Computed values

Calculations on α-PbO2-phase TiO2 with 1 Gd on the Ti sublattice and 1 F on the O sublattice per 16-f.u. supercell (lowest arrangement found, stress-free, space group P1) with r²SCAN+rVV10 (remark: not checked against measurements; the α-PbO2-type cell is partly reconstructed; the α-PbO2-type cell's phonons weren't tested) yield an average distance from Ti to its bonded neighbors of 1.939 Å, an ECoN(Ti) of 5.4, an average distance from Gd to its bonded neighbors of 2.214 Å and an ECoN(Gd) of 5.9. Calculations on gaseous PdH(hfac) (name: (hexafluoroacetylacetonato)hydridopalladium) with binary-encounter-Bethe (BEB) theory on G0W0 levels//ωB97X-D3(BJ) (remark: not checked against measurements) yield an electron-impact total ionization cross section (TICS) at 10 eV of 0.0212 Å², an electron-impact total ionization cross section (TICS) at 12 eV of 0.533 Å², an electron-impact total ionization cross section (TICS) at 15 eV of 1.92 Å², an electron-impact total ionization cross section (TICS) at 20 eV of 5.65 Å², an electron-impact total ionization cross section (TICS) at 30 eV of 12.9 Å² and an electron-impact total ionization cross section (TICS) at 50 eV of 20.4 Å². Calculations on an O atom (bonded to 1 Ga and 2 Zn; 3.33 Å from the defect) at an O vacancy (charge +2; the missing O was bonded to 3 Zn; nearest metals Zn at 2.1 Å, Zn at 2.7 Å, Zn at 2.7 Å, Ga at 3.2 Å and Zn at 3.3 Å) in amorphous Ga-Zn-O with Ga:Zn = 1:2 with DFT (r2SCAN) (remark: not checked against measurements; a learned potential made the glass; includes a lasting rearrangement of the glass; without the cell's charged background, about 0.2 eV higher per unit of positive charge; with the core hole its sign may differ) yield an initial-state oxygen 1s core-electron binding energy minus its mean value in the film without defects of -0.18 eV and a defect-induced initial-state shift in the O 1s binding energy of the same atom of 0.13 eV. With LAK ΔSCF on r²SCAN geometries, we obtain for an O atom (neighbours Ga at 1.93 Å (which has 5 O), Ga at 1.94 Å (4 O), Ga at 1.97 Å (3 O), Zn at 2.25 Å (6 O); 2.79 Å from the defect) at an O vacancy holding one H (charge -1; as H on metal; the missing O was bonded to 3 Ga; nearest metals Ga at 1.6 Å, Ga at 1.7 Å, Ga at 2.1 Å, Ga at 3.2 Å and Ga at 3.6 Å) in amorphous Ga-Zn-O with Ga:Zn = 5:1 (remark: not checked against measurements; a learned potential made the glass; metals trap two of the electrons; without the cell's charged background, about 0.2 eV higher per unit of positive charge) an E_B(O 1s) − ⟨E_B(O 1s, defect-free film)⟩ of 0.20 eV. With rev-vdW-DF2, we obtain for the reaction chd* → cyclo[CH2CHCHCHCHCH]* + H* on Mo(110) precovered with 2.3 (EtCp) per nm² (1.75 nm² cell, chd: 1,3-cyclohexadiene) (remark: this method missed its lab check on clean surfaces' barriers; the clean surface's cell may differ in width) a change in apparent activation energy relative to the clean surface, both measured from the gas phase of 1.48 eV. Calculations on polar orthorhombic ZrO2 (space group 29) with cation-site Ga at 6.25% and compensating O vacancies on 1.56% of the O sublattice ((001) film at -3% biaxial strain, one quasi-random Zr30Ga2O63 cell, uniform polarization reversal with the polar and spacer layers swapping roles) with HSE06 on r²SCAN+rVV10 geometries (remark: not checked against measurements) yield a transition-state energy for polarization switching, relative to the initial polar state of 37.5 meV per formula unit. With rev-vdW-DF2, we obtain for the reaction IrCp(CO)2* + O* → Ir(CO)2* + cyclo[CH(O)CHCHCHCH]* on Ir(111) precovered with 7.4 O per nm² (1.61 nm² cell) (remark: the barrier may be far too high, as the path may not begin at the reactant's lowest pose; the barrier may be too low, as DFT didn't follow the whole path; a lower path may have been missed; DFT didn't follow the whole path) a d(Ir–C) at the transition state for the bond being cleaved of 2.92 Å, a r(C···O) of the newly forming bond in the transition structure of 1.42 Å, a magnitude of the imaginary frequency at the transition state in the rigid-slab approximation of 74 cm⁻¹, a net Bader charge of the adsorbate at the transition state of -0.23 e and a ZPE(TS) − ZPE(reactant state) of -0.05 eV. Calculations on an O atom (bonded to 2 In and 2 Ga at 1.90 to 2.45 Å) in amorphous In-Ga-O with In:Ga = 2:1 (defect-free, quenched sample 6) with DFT (r2SCAN) (remark: such values missed their lab check; a learned potential made the glass; the sign means little, as η is near 1) yield an electric quadrupole coupling constant C_Q of the O-17 nucleus of -2.44 MHz and a η (EFG) of 0.98. With DFT (r2SCAN), we obtain for InN:O (P63mc, [O] = 2.0×10²¹ cm⁻³, 6.25% of N sites) (periodic array of neutral dopants, at the undoped r2SCAN lattice) (remark: not checked against measurements) a mean linear strain ε_lin if the fixed-cell constraint were released of 0.215 %, a fractional change in the c lattice constant if the supercell were relaxed of 0.301 %, an eigenstrain perpendicular to the c axis of 0.172 % and a fractional lattice constant change divided by dopant number density of 1.07 Å^3. With r²SCAN on HSE06 geometries, we obtain for substitutional Ti on the Ga site (Ti(Ga)) in β-gallia [No. 12] (charge 0, spin 1/2, on the Ga site with 6 O at a mean 2.00 Å, about Cs symmetry, nucleus: O with 3 Ga at 1.86 to 2.05 Å and 1 Ti at 2.14 Å, 2.14 Å from the atom with the most spin, mean of 2 alike) (remark: in a test radical the isotropic part was over 25% off the all-electron value) an isotropic ¹⁷O hyperfine constant A_iso of -3.00 MHz and an anisotropic part b of the ¹⁷O hyperfine interaction (A∥ = a_iso + 2b) of -0.99 MHz. Calculations on the ligand transfer F* + Ga(CH3)3 → CH3* + GaF(CH3)2, which hands CH3 to a top Hf atom (originally bonded to 6 F) on (100) surface of HfF4 (1.52 nm² cell) with r²SCAN+rVV10 (remark: not checked against measurements) yield an energy of the deepest minimum found relative to the separated reactants of -1.32 eV and an E(separated products) − E(most strongly bound state found) of 2.26 eV. Calculations on a single Nb adatom at a close-packed step on the Ag(100) surface with r²SCAN+rVV10 (remark: the adatom is metastable, as it's lower once it enters or rearranges the surface) yield an energy at the lower step edge relative to the terrace of -0.546 eV. With hybrid DFT (HSE06), we obtain for an O atom (bonded to 3 Zr at 2.00 to 2.39 Å; 1.6 Å from the defect's centre; 2.0 Å into the amorphous ZrO2 from the interface) at an O vacancy (charge +1; spin moment 1 μB; 2.8 Å into the amorphous ZrO2 from the interface) in a stack of amorphous ZrO2 on amorphous SiO2 (remark: one small model of the interface; includes a wider rearrangement of the stack; atoms move off their sites) an IAO partial charge on O in the ground state of -0.81 e. With HSE06 on r²SCAN geometries, we obtain for an H atom (of a hydroxyl; nearest O at 0.974 and 2.18 Å; its O has Ga at 1.97 Å (which has 5 O), Ga at 1.97 Å (5 O)) at interstitial H (charge +1; as a hydroxyl; nearest metals Ga at 2.4 Å, Ga at 2.5 Å, Ga at 2.9 Å, Ga at 2.9 Å and In at 3.4 Å) in amorphous InGaZnO_x (In/Ga/Zn molar ratio 2/3/1) (remark: such values missed their lab check, which had only other elements; a learned potential made the glass) a NQCC C_Q for ²H of 0.274 MHz and a η (EFG) of 0.05. With PBEsol ΔSCF on r²SCAN+rVV10 geometries, we obtain for a surface O atom (bonded to 3 Zr, and to Ga of the adsorbate; 1.0 Å below the adsorbate-free surface's top heavy atom) beside the adsorbed product of the step O-H* + GaMe3 → O-GaMe2* + CH4 on hydroxylated monoclinic ZrO2(-111), with 4.5 bridging OH per nm² (coverage 0.75 per nm²) (remark: its lab check passed, but had no case like this; the product may have lower forms) an O 1s core-level binding energy (CLBE, from the surface's pre-adsorption vacuum level, aligned to one measured peak) of 534.79 eV and an O 1s core-level shift with respect to the substrate line of -0.04 eV. With LAK on r²SCAN geometries, we obtain for a Ga atom (bonded to 4 O; 3.88 Å from the defect) at an O vacancy with one H 2.6 Å away (charge -1; as H on metal; the missing O was bonded to 2 In and 2 Zn; the metals nearest to the vacant site are In at 1.6 Å, In at 1.9 Å, Zn at 2.6 Å, Zn at 2.7 Å and Zn at 2.9 Å) in amorphous InGaZnO_x (In/Ga/Zn molar ratio 5/1/6) (remark: such values missed their lab check; a learned potential made the glass; it may ionize in a larger cell; metals trap two of the electrons, and in HSE06 such forms are almost never as stable as charge +1) a C_Q (e²qQ/h) of ⁷¹Ga of 20.7 MHz. Calculations on an O atom (neighbours Ga at 1.86 Å (which has 4 O), Zn at 1.97 Å (5 O), Zn at 2.03 Å (4 O), Zn at 2.07 Å (4 O)) in amorphous InGaZnO_x (In/Ga/Zn molar ratio 1/3/6) (defect-free, quenched sample 6) with r²SCAN ΔSCF (remark: not checked against measurements; a learned potential made the glass) yield an E_B(O 1s) − ⟨E_B(O 1s, defect-free film)⟩ of 0.01 eV. Calculations on the formation of RuH2(O)(PF3)3 and N2 from RuH2(PF3)3 and N2O by gas-phase O-atom transfer with PW6B95-D3(BJ)//ωB97X-D3(BJ) (remark: the same calculation in ωB97M-V missed its lab check on transition metals' reaction enthalpies; a species has a lower, rearranged form; a species is a high-lying triplet, not what would really form) yield an enthalpy of reaction at 298 K of -38.8 kJ/mol. With LAK on r²SCAN geometries, we obtain for InAlP2 (P-4m2) with Cd on 3.12% of the Al sites (3.4×10²⁰ cm⁻³) (ordered alloy, periodic array of neutral dopants, at the undoped r2SCAN lattice, no spin-orbit coupling) (remark: not checked against measurements) a ΔE_V on doping (host-core aligned) of 0.063 eV, a Bloch spectral weight of the VB edge of 89 %, a percentage contribution of cadmium to the valence band maximum (VBM) of 2.1 %, a CBM energy of the doped crystal relative to the pristine CBM, after alignment at the host cores of 0.026 eV, an unfolded weight at the conduction band edge E_c of 98 % and a Cd contribution to the conduction band minimum of 0.4 %. Calculations on layered hexagonal (held flat) Al0.75Sc0.25N with Hf on 6.25% of the cation sites and compensating vacancies on 2.08% of the cation sites (clamped to the wurtzite phase's (0001) plane at 0% biaxial strain, one quasi-random Al32Sc12Hf3N48 cell) with HSE06 on r²SCAN+rVV10 geometries (remark: not checked against measurements) yield a total energy difference with respect to the wurtzite-phase film of 196.5 meV per formula unit. Calculations on a complex of substitutional Ge on the Al site and a N monovacancy (Ge(Al)–V(N)) in aluminium nitride (AlN) (net spin 1 μB at charge +1 and 0 μB at charge 0) with HISS (remark: such barriers missed their lab check, and real ones can be far lower) yield a classical e⁻ capture barrier (CCD curve crossing, q_initial = +1) of 0.94 eV and an E_b (Marcus), electron capture, q = +1 of 0.90 eV. Calculations on the band of the bend of OH bonded to Si and Y (one mode per cell) at the reacting site after the step Y-O-H* + HfCl4 → Y-O-HfCl3* + HCl (earlier: YCp3 binds at O-H and loses Cp as CpH, then H2O replaces the grafted group's Cp with OH, releasing CpH (twice)) on hydroxylated α-cristobalite SiO2(101) (single silanols, 4.9 OH/nm²) (1.6 nm² cell) with DFT (PBEsol) (remark: such values missed their lab check in r2SCAN+rVV10; another conformer than in r2SCAN+rVV10; one OH had gained or lost an atom beforehand, which the equation doesn't show; the product may have lower forms) yield a harmonic frequency of 981 cm⁻¹. Calculations on a Ga atom (bonded to 4 O; 3.51 Å from the defect) at an O vacancy (charge +2; the missing O was bonded to 2 Ga and 1 Zn; nearest metals Ga at 1.8 Å, Zn at 2.3 Å, Ga at 2.4 Å, Ga at 3.1 Å and Ga at 3.1 Å) in amorphous Ga-Zn-O with Ga:Zn = 2:1 with DFT (r2SCAN) (remark: not checked against measurements; a learned potential made the glass; without the cell's charged background, about 0.2 eV higher per unit of positive charge; with the core hole its sign may differ) yield an initial-state gallium 1s core-electron binding energy minus its mean value in the film without defects of 0.27 eV and a defect-induced initial-state shift in the Ga 1s binding energy of the same atom of -0.05 eV. Calculations on Al on Y's site next to a vacancy of Y in cubic Y2O3 [Ia-3] (charge -3, on the Y site with 6 O at 2.28 Å and the Y site with 6 O at 2.25 to 2.33 Å, atom: O with 1 Al at 1.77 Å and 2 Y at 2.18 to 2.37 Å, 1.8 Å from the defect) with DFT (r2SCAN) yield a ground-state Bader charge of O of -1.55 e and an O Bader charge variation ΔQ with respect to the perfect lattice of -0.08 e. With PBEsol on rescaled r²SCAN geometries, we obtain for an extra Ar atom in amorphous MoN (in one cell, at the highest saddle of the easiest endless path, with nearby atoms Mo 2.30, N 2.39, N 2.42, Mo 2.50, N 2.51 Å away, without zero-point energy) (remark: not checked against measurements; a saddle's energy may be too low, if the glass itself settled; for H in metallic glasses such barriers are mostly above the measured ones; a learned potential made the glass) a Q_perm per atom, from Ar gas of 7.47 eV. Calculations on Sc-doped rutile TiO2 with 2 Sc replacing Ti and 1 O vacancy per 8 formula units (lowest arrangement found, (110) film clamped to the lattice of IrO2, space group Imm2) with DFT (LDA) (remark: not checked against measurements; for one orientation of the dopants; the film keeps a shear from its dopants' order) yield a film in-plane strain set through the basal cell parameter (positive in tension) of -3.40 % and a c-parameter misfit strain imposed on the film plane (+ tensile, − compressive) of 3.85 %. With r²SCAN-D4/SMD//B3LYP-D4, we obtain for the NH3-aided aqueous reaction of water with the SiCN model cluster Si(CH3)(NH2)2-NHSiH3 that breaks the Si–N bond (3 further explicit waters, etchant at 1 mol/L, associative path) (remark: this method missed its lab check; the change with temperature is unreliable; ωB97M-V's Si-N barriers are far below those from measured etch rates) a lg(k/s⁻¹) per bond from Eyring theory at 80 °C and c(etchant) = 1 mol/L of 1.4. Calculations on an isolated slab with 10 metal-atom layers built from bulk ferroelectric Pca21 Hf0.5Zr0.5O2 in the (111) orientation (polar axis c, Hf and Zr in alternate planes, with 4 H2O taken up on each face and 1 × (H⁺ taken off on the positive face and H⁺ added on the negative face) per 45 Å² cell) with one-shot HSE06 on r²SCAN+rVV10 orbitals and geometries (remark: not checked against measurements; some molecules are loosely bound and turn easily; sensitive to the arrangement of H; the k-mesh can miss a band edge) yield an electron affinity from the bulk CBM at the positive polar surface of 0.86 eV and an electron affinity E_vac − E_C (bulk E_C, surface with negative bound polarization charge) of 0.01 eV. Calculations on hexafluoroacetylacetone (enol) adsorbed on Si(100)-(2×1), with one F on each dimer atom (coverage 0.85 per nm², reacted: 1 of its O on 1 Si, 1 of its C on 1 Si, inserted into a surface bond, and in the adsorbate 1 O-H bond opened and 1 O-H bond formed, and in the surface 1 Si-Si bond opened) with ωB97M-V//r²SCAN+rVV10 (remark: not checked against measurements; other products may be lower) yield a reactive adsorption energy from the gas (negative if exothermic) of -1.82 eV. Calculations on a hydroxyl's O at interstitial H (charge -1; with two electrons trapped on metals) in amorphous In-Zn-O with In:Zn = 5:1 with LAK ΔSCF on r²SCAN geometries (remark: a learned potential made the glass; most sites may ionize in a larger cell; some sites aren't minima in HSE06; most sites include a lasting rearrangement of the glass; most sites are probably less stable than at charge +1) yield a 1σ of the O 1s CLS (N = 29 sites) of 0.46 eV. Calculations on interstitial N diffusion in platinum dialuminide (PtAl2) [No. 225] with r²SCAN+rVV10 + harmonic transition-state theory on rescaled r²SCAN geometries and vibrations (remark: not checked against measurements; the lowest interstitial has a host atom off its site, which may take a high barrier to reach; in the undisturbed crystal it would dissolve less, bind to vacancies much more strongly and perhaps move faster) yield a log10 diffusivity (m²/s, T = 100 °C) of -26.6, a log10 diffusivity (m²/s, T = 400 °C) of -17.8, a log10 diffusivity (m²/s, T = 800 °C) of -13.7, an apparent activation energy of the diffusion coefficient at 400 °C of 1.45 eV and a log10 of the diffusion pre-exponential factor D_0 (m²/s) at 400 °C of -6.9. With RPBE, we obtain for Y solute atom at the [0001]-tilt Σ7 (21-30) symmetric GB in hexagonal close-packed Ru (one solute atom per 0.61 nm²) (remark: only its sign in r2SCAN was checked against measurements; the host has moments that may be an artifact) an effect of solute on work of separation, per solute atom, Rice-Wang (positive = cohesion-enhancing, negative = embrittling), ground-state solute site on either fracture surface of -0.77 eV.